Calculated properties

formula, space group, method, calculated minimum vertical band gap [eV]
PdKRbC2, "P3m1, no. 156", hybrid DFT (HSE06), 2.394